Formula & Symmetry & System & Method & Remark & Result \\
\hline
hexagonal mercuric oxide & - & substitutional nickel on the mercury site (NiHg), 1 in 12 & r2SCAN+rVV10 & - & total spin moment per cell 2 μ_B; largest local magnetic moment (spin contribution) 1.615 μ_B \\
Ba2ZnWO6 & Fm-3m & Ta substituting for W, 1 in 4 & DFT (LDA) & doubtful & total spin moment per cell 1 μ_B \\
MgCoCrS$_{4}$ & Imma, orthorhombic & substitutional bismuth on the sulfur site (BiS) (next to 2 Co, 1 Cr and 1 Mg), 1 in 16 & TM & doubtful & total spin moment per cell 7 μ_B; largest local magnetic moment (spin contribution) 3.035 μ_B \\
trirutile-type MgBi$_{2}$O$_{6}$ & - & substitutional lithium on the bismuth site (LiBi), 1 in 8 & PBEsol+U & - & total spin moment per cell 3.988 μ_B; largest local magnetic moment (spin contribution) 0.558 μ_B \\